near-interface H_i at the GaN(1-100)/SiO2 interface, 5.3 Å into the GaN from interface 1, bonded to 1 N at charge +1, bonded to 3 Ga at charge -1, Fermi level at the VBM of GaN, against H2 molecules by HISS (remark: one site in one model; not checked against measurements) -> E_f (q = 0) 3.12 eV, E_f (q = -1) 5.45 eV
formation of PtO(CH3)2(CO) and N2 from Pt(CH3)2(CO) and N2O by gas-phase O-atom transfer by r2SCAN-D4//ωB97X-D3(BJ) (remark: the same calculation in ωB97M-V missed its lab check on transition metals' reaction enthalpies) -> 298 K reaction enthalpy -58.0 kJ/mol
reaction W(Cp)* + O* → W(cyclo[CCHCHCHCH])* + OH* on W(110) by harmonic transition-state theory on optB88-vdW//rev-vdW-DF2 (remark: the same calculation in rev-vdW-DF2 missed its lab check on barriers; an adsorbate's ring lies on the surface, and has nearly left its metal) -> log10 of the reverse rate constant in s⁻¹ at 300 °C, per site at unit coverages 9.6
bixbyite In2O3 (space group Ia-3), Br on O's site, net spin 1 μB at charge +2 and 0 μB at charge +1 by r2SCAN + one-dimensional multiphonon theory with HSE06 coupling (remark: one charge would lose its carrier to a band; other routes probably dominate; such values missed their lab check badly, and real capture can be far faster) -> direct nonradiative multiphonon electron capture cross section at T = 300 K, initial charge state +2 1.3e-16 cm²
GaAl3P4 (space group P-43m), vanadium (V, which isn't a vacancy) on Al's site, an ordered alloy by DD-RSH-CAM (remark: this method missed its lab check on levels) -> PL band width W(300 K) for hole capture by the -1 state 0.28 eV
surface reaction SiH3CH3* → SiH2CH3* + H* over MnP-structured RhSi(011), Si-terminated, axes b < a < c, with a preadsorbed Cl density of 8.8 per nm², supercell area of 1.58 nm² by RPBE//rev-vdW-DF2 -> reverse reaction barrier with respect to separately adsorbed products 0.81 eV, ETS relative to the gas-phase reactant 1.11 eV
WS2, recoiling S atom, 2H stacking, 3 W nearest neighbours, 0 K, 150-atom cell with r2SCAN+rVV10 lattice parameters, initial velocity roughly 3° from [0001], at 47° to a bond, line of flight passing 0.2 Å from the S atom 3.1 Å ahead, individual trajectory for a 35.7 eV recoil by r2SCAN molecular dynamics (remark: may be off, as a trajectory didn't conserve energy well) -> distance between the recoiling atom and its original site 442.26 fs into the recoil 0.80 Å, distance between the recoiling atom and its original site 664.46 fs into the recoil 0.36 Å, distance between the recoiling atom and its original site 996.8 fs into the recoil 0.58 Å, distance between the recoiling atom and its original site 1490.34 fs into the recoil 0.40 Å
TaN (space group P-62m), P trapped at a vacancy of N, P coordinated by 5 Ta and 2 N, vacancy formation energy included, P referenced to P2 gas and removed N to elemental N by r2SCAN+rVV10 on rescaled r2SCAN geometries (remark: not checked against measurements) -> solution energy without ZPE correction 3.41 eV, solution energy including r2SCAN zero-point energy 3.48 eV
reaction Si(OH)3-H + HF2⁻ in water with NH4⁺, breaking the Si-H bond, explicit solvation by 3 extra waters, 1 molar etchant in preassociated form, associative channel by ωB97M-V/C-PCM//B3LYP-D4 (remark: this method missed its lab check) -> G(reactant complex) − G(separated reactants) at 25 °C 6.2 kJ/mol, relative Gibbs energy of TS1 (Si-F formation, 25 °C, separated reactants taken as zero) 52.3 kJ/mol, Gibbs free energy of the intermediate (adduct) relative to the separated reactants at 25 °C 25.8 kJ/mol, Gibbs energy change from the separated reactants to transition state 2 (Si–H bond scission accompanied by hydrogen transfer) at 25 °C 60.9 kJ/mol, Gibbs free energy change from the separated reactants to the product complex at 25 °C -86.1 kJ/mol
4H-SiC, pair made of vanadium substituting for Si and a H interstitial, at the h site of Si, total magnetic moment 2 μ_B for q = 0 and 1 μ_B for q = -1, metastable configuration for q = 0 by HISS (remark: a lower electronic state was found; one vibration describes it poorly; such values missed their lab check) -> S (q = 0, from the q = -1 geometry) 24, effective mode energy in charge state 0, one-dimensional 0/-1 configuration coordinate 89 meV, S (q = -1, from the q = 0 geometry) 15, effective mode energy in charge state -1, one-dimensional 0/-1 configuration coordinate 90 meV
sodium-doped HfO2 in the polar Pca2_1 phase, Na on 6.25% of cation sites with compensating V_O on 4.69% of O sites, 0 GPa, one Hf30Na2O61 quasirandom supercell, spatially uniform +P to −P switching, tetragonal pathway by r2SCAN+rVV10 (remark: the tetragonal structure is distorted) -> mean distance moved by the anions relative to the cations 0.412 Å, mean effective charge of an anion over its switching displacement -1.98 e
an O vacancy with added H near the interface of HfO2/SiO2 on Si(001) (model 2), 2.6 Å into the amorphous SiO2 from interface 1, the upper (001) face of Si against SiO2 by DFT-r2SCAN (remark: one site in one model; not checked against measurements) -> passivation energy relative to H2 molecules (negative if exothermic) with the Fermi level at Si midgap -0.38 eV
the aqueous equilibrium [Te(C3H2O4)(OH)5]⁻ + C3H4O4 ⇌ [TeO(C3H3O4)2(OH)3]⁻ + H2O, ligand, in any protonation state: malonate by PBE0-D3(BJ)/SMD//B3LYP-D4 with 12 explicit outer waters (remark: not checked against measurements, and ωB97M-V/SMD's mean absolute error on binding constants is 2.5 log units) -> base-10 logarithm of the equilibrium constant at 25 °C -4.2
fluorinated bixbyite Y2O3(111), F areal density 3.1 × 10¹⁴ cm⁻², reaction YI* + F* + HI(g) → YI2* + HF(g) at a top Y atom (originally bonded to 3 O and 3 F), 1.94 nm² supercell by rev-vdW-DF2//r2SCAN+rVV10 (remark: not checked against measurements; a state may be metastable) -> reaction energy of the ligand's uptake 0.35 eV
OsAl (space group Pm-3m), Ni diffusing by the vacancy mechanism, substitutional on the Al site, paired with V_Al by PBEsol on r2SCAN geometries (remark: not checked against measurements; in the lowest pair an atom of Os has filled the Al vacancy and left its own site empty) -> solute–vacancy binding energy (positive = attractive) 0.19 eV
luzonite-type Ga3AlAs4, Si interstitial (Si_{i}), ordered alloy by DD-RSH-CAM (remark: a charge may not be stable; a lower state may be missing; the guest may have taken a host atom's site; this method missed its lab check) -> trap level Et − Ev (2+/4+) 0.14 eV, trap depth Ec − Et (2+/4+) 1.76 eV
a Ge dangling bond (backed by three Ge) near the interface of GeO2 on Ge(001), 1.5 Å into the Ge from interface 2, total charge 0, reaction: Ge• + NH3 → Ge-NH2 + H by r2SCAN+rVV10 (remark: one path at one site in one model; the bonds that change differ from those named; the released atom ends up bonded, not free; an end point may not be fully relaxed; may include a change elsewhere in the stack; not checked against measurements) -> ETS − E(DB⁰) − E(NH3, gas) 1.01 eV, final-state energy relative to the isolated neutral dangling bond and gas-phase NH3 -0.03 eV
thermal ALD of MoSi2 on Si-terminated hexagonal MoSi2(10-11) from MoCl4, then SiH3CH3, doses: 10 Pa for 2 s then 100 Pa for 10 s, with 5 s purges by a mean-field microkinetic model on optB88-vdW//rev-vdW-DF2 (worse than guessing on published processes) (remark: this model missed its lab check; some by-products' volatility is assumed; saturation is unsure, as dense layers rebuild the surface; self-limited growth, off the film's composition, with solid C favoured; the amount may depend on the film's assumed reach) -> net Mo growth per cycle at 300 °C 4.1 atoms/nm², net Si growth per cycle at 300 °C 2.4 atoms/nm², net Mo growth per cycle at 400 °C 5.9 atoms/nm², net Si growth per cycle at 400 °C 1.8 atoms/nm²
intermediate in the aqueous cleavage of the Si-C bond of SiF3-CH2NH2 (a cluster model of a low-k film, as made or after a plasma) by acid hydrolysis with H3O⁺, 3 further explicit waters, etchant at 1 mol/L, associative path; at this point: adduct by B3LYP-D4/C-PCM -> distance between the central Si and the leaving C 1.921 Å
hydroxylated β-Ga2O3(010) with surface densities of 5.8 nm⁻² terminal OH and 5.8 nm⁻² bridging OH, etch step *Ga + *OH + HF(g) + HF(g) → *Ga-F + HF(g) + H2O(g) (HF turning OH into H2O, with a second HF as the proton's relay), cell area 1.37 nm² by RPBE//r2SCAN+rVV10 (remark: not checked against measurements; a higher saddle may lie on the way; the saddle covers only a later part of the step; the saddle covers only part of the step) -> energy barrier for the back reaction from the adsorbed product complex 0.33 eV
a-HfSiO4, reaction Hf-O + H2S → Hf-SH + H-O of one molecule with one Hf-O bond, single representative site, r(Hf–O) = 2.07 Å, 6 O on the attacked Hf, 1 Si + 2 Hf on the leaving O, angles to the bond 100°/141° by r2SCAN+rVV10 (remark: a learned potential made the glass; the attacked bond doesn't fully break) -> zero-point correction to ETS, with the free gas and the empty glass as reference 0.04 eV
C (space group Fd-3m), S on C's site next to a vacancy of C, charge -1, spin 1/2, about D3d symmetry, nucleus: C with 4 C at 1.54 to 1.56 Å, 4.42 Å from the atom with the most spin, mean of 6 alike by DFT-HSE06 -> smallest-magnitude principal component of the carbon-13 HFC tensor 6.50 MHz, A(¹³C) principal value (second largest in magnitude) 6.69 MHz, largest-magnitude principal component of the carbon-13 HFC tensor 9.83 MHz, core contribution to A_iso(¹³C) -0.81 MHz
an O vacancy with added F near the interface of Al2O3 on In-terminated InAs(001), 0.4 Å into the amorphous Al2O3 from interface 1, the upper cation-terminated (001) face of InAs against Al2O3 by HISS (remark: one site in one model; includes a wider rearrangement of the stack; not checked against measurements) -> dissociation energy for release of a free F atom, defect charge q = +1 in both initial and final states 6.26 eV
zircon-type ZrSiO4, La substituting for Zr (LaZr), charge +1, spin 1, about C1 symmetry, nucleus: Zr with 8 O at 2.05 to 2.31 Å, 2.11 Å from the atom with the most spin by DFT-HSE06 (remark: the defect's images may have set the spin's place) -> quadrupole interaction constant eQV_zz/h for zirconium-91 -26.3 MHz, asymmetry parameter of the electric-field-gradient (EFG) tensor 0.65, site spin magnetisation (Voronoi-cell integration) -0.014 electrons, integrated s spin density inside the atomic PAW sphere -0.002 electrons, net p-electron spin within the atom's projector augmented-wave sphere -0.001 electrons, d-orbital spin population in the atom's PAW sphere -0.010 electrons